First-principles data

When a vacuum-separated Hf0.5Zr0.5O2 (001) slab containing 6 cation planes and constructed from the antipolar orthorhombic structure (space group Pbca) (cations ordered in alternating Hf and Zr planes, 2 H2O added to each face of the 53 Å² surface cell, Miller indices for a 10.0 × 5.2 × 5.1 Å cell) is calculated with r2SCAN+rVV10 (remark: not checked against measurements), the bond length averaged over cation layer 1 as counted from each of the two surfaces is 2.087 Å, the bond length averaged over cation layer 2 as counted from each of the two surfaces is 2.141 Å and the bond length averaged over cation layer 3 as counted from each of the two surfaces is 2.141 Å.